HSE06 gives orthorhombic Be1 Cd2 Hg1 S4 (Pmm2, #25) an E_form of -0.69 eV per atom.
r2SCAN predicts that rhombohedral Ag1 Ba1 Cu1 Si1 (R3m, #160) has a density of electronic states g(E) within roughly 0.2 eV on either side of the Fermi level of 0.376 states/eV per atom, an avg. Fermi velocity vF of 6.323 10⁵ m/s, an unscreened plasma energy averaged over polarisation directions of 4.437 eV, a Drude ħω_p (ab-plane component) of 5.091 eV, a c-axis unscreened plasma energy of 2.686 eV and a (ρλ)_avg over directions of 18.52 10⁻¹⁶ Ω m².
MACE-MPA-0 (machine-learned potential) gives CaPdAlSi2 (I-4m2) a volume per atom of 17.6 A^3/atom.
r2SCAN predicts that orthorhombic Hf1 N2 Sc2 (Immm, #71) has a mass density of 7.063 g/cm3, a mean distance to the closest neighbouring atom of 2.212 Å, a unit-cell edge length a of 3.197 Å, a lattice parameter b of 4.485 Å, a lattice constant c of 9.721 Å and an average distance from the Hf site to its 4 nearest neighbors of 2.244 Å.
MACE-MPA-0 (machine-learned potential) predicts that hexagonal gallium suboxide (P63mc, #186) has an E_form of -0.87 eV per atom. Measurements on Ga2O (phase not stated) find a formation enthalpy of -85 kcal/mol (298 K).
rVV10 gives ZrMoS4 (Pmmn) (+1.2% uniaxial strain along [100]) a density of electronic states g(E) within roughly 0.4 eV on either side of the Fermi level of 0.612 states/eV per atom, an E_strain of 1.354 meV/atom and a σ_uniaxial (tensile > 0) of 1.524 GPa.
revTPSS gives rhombohedral Cu1 La2 (R-3m, #166) a calculated energy band gap of 0.00 eV.
LAK predicts that V2Ir3Ga (P4/mmm) has an E_form of -0.59 eV per atom.